Calculated properties

Q: What does PBE give for HgZnGaSb$_2$ (space group No. 10)?
A: The mean bond length between the Sb site and its 2 nearest neighbours is 2.752 angstrom.